DFT results

With r²SCAN+rVV10, we obtain for Mn3CrS8 (#166) a net magnetization of 0.00 Bohr magnetons per atom.